[r²SCAN] Sr2H2Po (I4/mmm): calculated least direct gap = 1.98 eV, calculated band gap with spin-orbit coupling = 1.26 eV
[r²SCAN] YCu₂Al intermetallic (Fm-3m): mean Bader charge (Y) = 1.55 e, mean Bader charge (Cu) = -0.98 e, mean Bader charge (Al) = 0.41 e